DFT results

cubic Co2MnGe (Fm-3m) | r2SCAN meta-GGA | unscreened plasma frequency: 4.83 eV | square root of the mean-square Fermi velocity: 5.72 ×10⁵ m/s | product of electrical resistivity ρ and carrier mean free path λ: 12.5 ×10⁻¹⁶ Ω m² | current spin polarisation P: 97 %